DFT results

compound & case & method & remark & result \\
\hline
the reaction SiH3SiHSiH3* → SiH3SiH* + SiH3* on Si-terminated C49-TiSi2(021) (axes a < c < b) & - & harmonic transition-state theory on r2SCAN+rVV10//rev-vdW-DF2 & the same calculation in rev-vdW-DF2 missed its lab check on barriers; the saddle has no imaginary mode on a rigid slab & log10 k$_{fwd}$ (s⁻¹) at 200 °C 8.6; log10 k$_{fwd}$ (s⁻¹) at 300 °C 9.3; log10 k$_{fwd}$ (s⁻¹) at 400 °C 9.8; log10 of the reverse rate constant in s⁻¹ at 300 °C, per site at unit coverages 3.6 \\
the reaction SiF3* → SiF2* + F* on Mo(111) & - & harmonic transition-state theory on r2SCAN+rVV10//rev-vdW-DF2 & the same calculation in rev-vdW-DF2 missed its lab check on barriers & log10 k$_{fwd}$ (s⁻¹) at 200 °C 6.9; log10 k$_{fwd}$ (s⁻¹) at 300 °C 8.1; log10 k$_{fwd}$ (s⁻¹) at 400 °C 8.9; log10 of the reverse rate constant in s⁻¹ at 300 °C, per site at unit coverages 8.5 \\
dissociation of adsorbed SiF$_4$ into adsorbed SiF$_3$ and F on the Ni/Si-terminated NiSi(111) surface & - & harmonic transition-state theory on rev-vdW-DF2 & this method missed its lab check on barriers & log10 k$_{fwd}$ (s⁻¹) at 200 °C 4.3; log10 k$_{fwd}$ (s⁻¹) at 300 °C 5.6; log10 k$_{fwd}$ (s⁻¹) at 400 °C 6.5; log10 of the reverse rate constant in s⁻¹ at 300 °C, per site at unit coverages -3.2; log10 of the reactive sticking coefficient at 300 °C -7.6 \\
step TaCl$_5$* + Al* → TaCl$_4$* + AlCl* on Al$_3$Ta(110) with Al termination & - & harmonic transition-state theory on optB88-vdW//rev-vdW-DF2 & the same calculation in rev-vdW-DF2 missed its lab check on barriers; a lower path, on which other bonds change too, may exist & log10 of the forward reaction rate per site in s⁻¹ at unit coverages and 200 °C 4.5; log10 of the forward reaction rate per site in s⁻¹ at unit coverages and 300 °C 6.0; log10 of the forward reaction rate per site in s⁻¹ at unit coverages and 400 °C 7.1 \\
reaction NiCp(NO)* → Ni(cyclo[CCHCHCHCH])(NO)* + H* on Ni(111) & - & harmonic transition-state theory on rev-vdW-DF2 & this method missed its lab check on barriers & log10 k$_{fwd}$ (s⁻¹) at 200 °C 6.3; log10 k$_{fwd}$ (s⁻¹) at 300 °C 7.5; log10 k$_{fwd}$ (s⁻¹) at 400 °C 8.3; log10 of the reactive sticking coefficient at 300 °C 0.0 \\
F-transfer step from adsorbed AlF$_2$ to the Ir(111) surface, AlF$_2$* → AlF* + F* & - & harmonic transition-state theory on optB88-vdW//rev-vdW-DF2 & the same calculation in rev-vdW-DF2 missed its lab check on barriers & log10 k$_{fwd}$ (s⁻¹) at 200 °C -1.3; log10 k$_{fwd}$ (s⁻¹) at 300 °C 1.1; log10 k$_{fwd}$ (s⁻¹) at 400 °C 2.8; log10 of the reverse rate constant in s⁻¹ at 300 °C, per site at unit coverages 10.9 \\
reaction Cu(acac)2* → Cu(acac)* + acac* on Al-terminated θ-CuAl2(001) precovered with 5.5 C2H5 per nm² & 1.83 nm² cell, acac: acetylacetonate & harmonic transition-state theory on r2SCAN+rVV10//rev-vdW-DF2 & the same calculation in rev-vdW-DF2 missed its lab check on clean surfaces' barriers; the surface itself rearranges; it may split as it lands; the layer rearranges into a higher form than its reference, and a lower one may exist; getting through the layer probably has a higher barrier; may be too fast, as any rise to the separated fragments isn't counted & log10 k$_{fwd}$ (s⁻¹) at 200 °C 8.2; log10 k$_{fwd}$ (s⁻¹) at 300 °C 8.4; log10 k$_{fwd}$ (s⁻¹) at 400 °C 8.6 \\
H-transfer step from adsorbed AlH$_3$ to the W(110) surface, AlH$_3$* → AlH$_2$* + H* & - & harmonic transition-state theory on RPBE//rev-vdW-DF2 & - & log10 k$_{fwd}$ (s⁻¹) at 200 °C 12.7; log10 k$_{fwd}$ (s⁻¹) at 300 °C 12.7; log10 k$_{fwd}$ (s⁻¹) at 400 °C 12.7; log10 of the reverse rate constant in s⁻¹ at 300 °C, per site at unit coverages 11.2; log10 of the reactive sticking coefficient at 300 °C 0.0 \\
reaction cymene* → cyclo[C(C(CH3)2)CHCHC(CH3)CHCH]* + H* on Ru(0001) & cymene: p-cymene & harmonic transition-state theory on rev-vdW-DF2 & this method missed its lab check on barriers & log10 k$_{fwd}$ (s⁻¹) at 200 °C 12.5; log10 k$_{fwd}$ (s⁻¹) at 300 °C 12.5; log10 k$_{fwd}$ (s⁻¹) at 400 °C 12.6; log10 of the reverse rate constant in s⁻¹ at 300 °C, per site at unit coverages 6.3; log10 of the reactive sticking coefficient at 300 °C 0.0 \\
surface reaction CH$_2$NH$_2$(ads) → CH$_2$NH(ads) + H(ads) on the Mo/N-terminated (001) plane of β-Mo$_2$N & - & harmonic transition-state theory on RPBE//rev-vdW-DF2 & the program warned about an electronic state & log10 k$_{fwd}$ (s⁻¹) at 200 °C 2.2; log10 k$_{fwd}$ (s⁻¹) at 300 °C 4.0; log10 k$_{fwd}$ (s⁻¹) at 400 °C 5.4 \\
cyclo[CH$_2$CH$_2$CH$_2$CH$_2$CH$_2$]* + * → cyclo[CH$_2$CH$_2$CH$_2$CH$_2$CH]* + H* on Al$_3$Sc(111) (Al/Sc-terminated) & - & harmonic transition-state theory on RPBE//rev-vdW-DF2 & the reactant is unbound in this method, so this means little & log10 k$_{fwd}$ (s⁻¹) at 200 °C -1.4; log10 k$_{fwd}$ (s⁻¹) at 300 °C 1.0; log10 k$_{fwd}$ (s⁻¹) at 400 °C 2.7 \\
carbon-depositing step CHC* → CH* + C* on mixed aluminum/cobalt-terminated CoAl(110) & - & harmonic transition-state theory on r2SCAN+rVV10//rev-vdW-DF2 & the same calculation in rev-vdW-DF2 missed its lab check on barriers; the slab's lower magnetic state isn't used & log10 k$_{fwd}$ (s⁻¹) at 200 °C -3.0; log10 k$_{fwd}$ (s⁻¹) at 300 °C -0.2; log10 k$_{fwd}$ (s⁻¹) at 400 °C 1.7; log10 of the reverse rate constant in s⁻¹ at 300 °C, per site at unit coverages -0.3 \\
the reaction NC(O)O* → CO2* + N* on Cu(111) & - & harmonic transition-state theory on optB88-vdW//rev-vdW-DF2 & the same calculation in rev-vdW-DF2 missed its lab check on barriers & log10 k$_{fwd}$ (s⁻¹) at 200 °C 8.3; log10 k$_{fwd}$ (s⁻¹) at 300 °C 9.3; log10 k$_{fwd}$ (s⁻¹) at 400 °C 9.9; log10 of the reverse rate constant in s⁻¹ at 300 °C, per site at unit coverages 9.2 \\
dissociation step *Al(CH$_2$CHCH$_2$)(CH$_3$) → *Al(CH$_2$CHCH$_2$) + *CH$_3$ on the (110) facet of NiAl terminated by both Al and Ni & - & harmonic transition-state theory on RPBE//rev-vdW-DF2 & - & log10 k$_{fwd}$ (s⁻¹) at 200 °C 5.6; log10 k$_{fwd}$ (s⁻¹) at 300 °C 6.8; log10 k$_{fwd}$ (s⁻¹) at 400 °C 7.7; log10 of the reverse rate constant in s⁻¹ at 300 °C, per site at unit coverages 11.6 \\
the reaction CH3NC(CH3)O* + O* → CH3C(O)NCH2* + OH* on Rh(111) & - & harmonic transition-state theory on RPBE//rev-vdW-DF2 & - & log10 of the forward reaction rate per site in s⁻¹ at unit coverages and 200 °C -3.9; log10 of the forward reaction rate per site in s⁻¹ at unit coverages and 300 °C -1.1; log10 of the forward reaction rate per site in s⁻¹ at unit coverages and 400 °C 0.9; log10 of the reverse rate constant in s⁻¹ at 300 °C, per site at unit coverages 2.9 \\
carbon-depositing step COH* → OH* + C* on mixed aluminum/iridium-terminated IrAl(110) & - & harmonic transition-state theory on optB88-vdW//rev-vdW-DF2 & the same calculation in rev-vdW-DF2 missed its lab check on barriers & log10 k$_{fwd}$ (s⁻¹) at 200 °C 3.9; log10 k$_{fwd}$ (s⁻¹) at 300 °C 5.4; log10 k$_{fwd}$ (s⁻¹) at 400 °C 6.5; log10 of the reverse rate constant in s⁻¹ at 300 °C, per site at unit coverages 7.6 \\
the reaction W(cyclo[CCHCHCHCHCH])* → W* + cyclo[CCHCHCHCHCH]* on Si-terminated tetragonal WSi2(112) & - & harmonic transition-state theory on r2SCAN+rVV10//rev-vdW-DF2 & the same calculation in rev-vdW-DF2 missed its lab check on barriers; only an estimate, as no saddle converged & log10 k$_{fwd}$ (s⁻¹) at 200 °C -9.2; log10 k$_{fwd}$ (s⁻¹) at 300 °C -5.2; log10 k$_{fwd}$ (s⁻¹) at 400 °C -2.3; log10 of the reverse rate constant in s⁻¹ at 300 °C, per site at unit coverages 10.3 \\
the reaction SiH2Br2* → SiH2Br* + Br* on Si-terminated TaSi2(10-12) & - & harmonic transition-state theory on RPBE//rev-vdW-DF2 & it probably has a faster way to split & log10 k$_{fwd}$ (s⁻¹) at 200 °C 10.9; log10 k$_{fwd}$ (s⁻¹) at 300 °C 11.2; log10 k$_{fwd}$ (s⁻¹) at 400 °C 11.4; log10 of the reverse rate constant in s⁻¹ at 300 °C, per site at unit coverages 5.7; log10 of the reactive sticking coefficient at 300 °C -5.8 \\
reaction Si2H6* → 2 SiH3* on Si-terminated hexagonal MoSi2(10-11) & - & harmonic transition-state theory on RPBE//rev-vdW-DF2 & the saddle is mainly another motion than the bond's breaking; the reactant is unbound in this method, so this means little & log10 k$_{fwd}$ (s⁻¹) at 200 °C 0.3; log10 k$_{fwd}$ (s⁻¹) at 300 °C 2.2; log10 k$_{fwd}$ (s⁻¹) at 400 °C 3.6 \\